| Compound | Case | Theory | Remark | Ea(vacancy hop) − Ea(Ni self-hop), from barrier difference minus vacancy binding [eV] |
|---|---|---|---|---|
| substitutional silicon on an nickel site in a-Ni55W45 | mean over sites | PBEsol on r²SCAN geometries | the same calculation in r2SCAN missed its lab check; a learned potential made the glass; only 2 sites gave a value; sites were chosen for an easy hop of the host's atom | -0.02 |